DFT results

| Formula | Case | Method | Remark | Result |
|---|---|---|---|---|
| additional nickel atom in the amorphous GeSe matrix | charge state 0, averaged over cells | r2SCAN meta-GGA | a learned potential made the glass | Bader charge of Ni (at the start of migration) -0.01 e; net spin moment (at the start of migration) 0.0 μB; distance from Ni to its nearest atom (at the start of migration) 2.29 Å; strain energy of the glass (at the start of migration) 1.12 eV |
| Ni(111) (clean surface) | surface Ni atom (bonded to H and 9 Ni, and to N of the adsorbate; 0.2 Å above the adsorbate-free surface's top heavy atom) beside the adsorbed product of the step N2H4 → NHNH2* + H* (N2H4 dissociates at a bond to H), adsorption density 1.20 nm⁻² | r2SCAN on r2SCAN+rVV10 geometries | the product may have lower forms | Bader charge of Ni (ground state) 0.23 e; Bader charge of Ni (with the core hole, counting its charge) 0.34 e; local spin moment of Ni (ground state) 0.66 μB; local spin moment of Ni (with the core hole) -0.01 μB |